First-principles data

baddeleyite-type hafnium oxide, S–O defect pair (S(O)–Oᵢ); HSE06 (remark: shallow levels aren't counted); minimum stable defect charge q -2 e